First-principles data

I⁻ production by DEA to gas-phase TeHI with TeH as the neutral fragment | B2GP-PLYP-D3(BJ)//ωB97X-D3(BJ) (remark: not checked against measurements) | thermochemical threshold energy at 0 K -1.36 eV
the gas-phase dissociation InO(OH)⁻ → In(OH) + O⁻ | ωB97M-V//ωB97X-D3(BJ) (remark: not checked against measurements) | dissociation energy at 0 K 2.38 eV